Simulation summary

With optB88-vdW, we obtain for an atomically thin sheet of monoclinic HfTaS₂Se₂ [Cm] (1L) (remark: doubtful) an electron work function of 5.1 eV.
With PBEsol, we obtain for a (001)-cut slab of cerium sulfide Ce₂S₃ (t ≈ 8 Å, outermost S atoms replaced with O) an electron work function of 3.9 eV.